{"compound": "CoPt₃SiGe₃", "space_group": "Pm", "system": "cell parameters taken from CoNi₃SiGe₃", "method": "AM05", "near-Fermi-level density of states (DOS, window half-width ≈ 0.2 eV) [states/eV per atom]": 0.234}
{"compound": "AgInTe₂", "space_group": "R3m", "system": "(112̄0) biaxial strain, ε = +1.6%", "method": "PBE+D3", "near-Fermi-level density of states (DOS, window half-width ≈ 0.2 eV) [states/eV per atom]": 0.186, "avg. Fermi velocity vF [10⁵ m/s]": 3.391, "strain energy [meV atom⁻¹]": 2.493, "average in-plane stress (σxx + σyy)/2 (tensile > 0) [GPa]": 0.755}
{"compound": "HfTiVN3", "space_group": "P3m1", "system": "at 16 GPa", "method": "PBEsol", "near-Fermi-level density of states (DOS, window half-width ≈ 0.2 eV) [states/eV per atom]": 0.460}
{"compound": "ReWS₄", "space_group": "P6̄m2", "method": "PBE+D3(BJ)", "near-Fermi-level density of states (DOS, window half-width ≈ 0.2 eV) [states/eV per atom]": 0.591}
{"compound": "WTi3Si4", "space_group": "Pmm2", "system": "-0.5% biaxial strain in the (010) plane", "method": "PW91", "near-Fermi-level density of states (DOS, window half-width ≈ 0.2 eV) [states/eV per atom]": 0.473}
{"compound": "Ti₄CN₃", "space_group": "Cmmm", "system": "(001) biaxial strain, ε = -1%", "method": "PBEsol", "near-Fermi-level density of states (DOS, window half-width ≈ 0.2 eV) [states/eV per atom]": 0.352, "strain energy [meV atom⁻¹]": 3.858, "average in-plane stress (σxx + σyy)/2 (tensile > 0) [GPa]": -6.410}
{"compound": "HfIrSi₂", "space_group": "Pmn2₁", "method": "PBE", "near-Fermi-level density of states (DOS, window half-width ≈ 0.2 eV) [states/eV per atom]": 0.396}
{"compound": "LaMnSi₂", "space_group": "Cmcm", "system": "(100) biaxial strain, ε = +2.4%", "experimental value": "unstrained LaMnSi2 (TbFeSi2 type, Cmcm): ordered moment = 2.07 μB (for Mn, neutron diffraction)", "method": "LAK", "near-Fermi-level density of states (DOS, window half-width ≈ 0.2 eV) [states/eV per atom]": 0.469, "spin polarization around the Fermi energy [%]": -19.24, "maximum spin magnetic moment on a single atom [Bohr magnetons]": 3.462}
{"compound": "AuCu3", "space_group": "P-6m2", "method": "LAK", "near-Fermi-level density of states (DOS, window half-width ≈ 0.2 eV) [states/eV per atom]": 0.300, "avg. Fermi velocity vF [10⁵ m/s]": 10.88}
{"compound": "Nb₃Mo₃C₄", "space_group": "P4mm", "system": "at 2.5 GPa", "method": "AM05", "near-Fermi-level density of states (DOS, window half-width ≈ 0.2 eV) [states/eV per atom]": 0.475}
{"compound": "Ni₂CuAl₃", "space_group": "Pm", "method": "PW91", "near-Fermi-level density of states (DOS, window half-width ≈ 0.2 eV) [states/eV per atom]": 0.419}
{"compound": "GeSiCSn", "space_group": "P3m1", "method": "PBE", "near-Fermi-level density of states (DOS, window half-width ≈ 0.2 eV) [states/eV per atom]": 0.066}